Simulation summary

| Compound | Symmetry | Functional | Field gradient Vzz (As) [×10²¹ V/m²] | Field gradient's asymmetry (As) | Quadrupole coupling size (As) [MHz] | Highest NQR line (As) [MHz] |
|---|---|---|---|---|---|---|
| EuFe2As2 (europium iron arsenide) | I4/mmm | r2SCAN | -1.77 | 0.35 | 13.3 | 6.78 |